Simulation summary

According to HISS, chlorine substituting for oxygen in amorphous InGaZnO₄ with a low density of 5.53 g/cm³ (on the oxygen site formerly bound to gallium at 1.86 Å, zinc at 1.94 Å and indium at 2.32 and 2.40 Å) (remark: a learned potential made the glass; not checked against measurements; one site in one model; a lower form of another sort isn't counted) has a ΔE_rxn of O vacancy filling (½Cl₂ reference, charge 0 → +1, EF = EC, negative when favored) of -1.52 eV and a ΔE_rxn of O vacancy filling (½Cl₂ reference, charge +2 → +1, EF = EC, negative when favored) of -2.19 eV.
At the PBE0-D3(BJ)//ωB97X-D3(BJ) level, the EI fragmentation IrCl(OH) + e⁻ → [OH]⁺ + IrCl + 2e⁻ (gas phase) (remark: not checked against measurements) shows a thermochemical threshold at 0 K of 16.76 eV.
At the r2SCAN+rVV10 level, monolayer NbOCl₂ (NbOI₂ type) (at -2% strain along the halogen-bridged axis with the other axis held, relaxed from a polar start) (remark: not checked against measurements) shows a 2D stress along the metal-oxygen chain axis (positive if tensile) of -0.10 N/m and a 2D stress along the halogen-bridged axis (positive if tensile) of -1.54 N/m.
According to r2SCAN+rVV10, the band of the bend of NH bonded to Hf and N (mixed with the twist of NH2 bonded to Hf and N; the higher in wavenumber of 2 such; one mode per cell) at the reacting site after the step O-HfCl3* + N2H4 → O-HfCl2(NHNH2)* + HCl (earlier: HfCl4 binds at O-H and loses Cl as HCl) on α-cristobalite SiO₂(101) surface with 4.9 single silanol groups per nm² (in-plane cell area of 1.6 nm²) (remark: not checked against measurements; the product may have lower forms) has a surface-normal component of the infrared intensity per cell of 4.6 km/mol.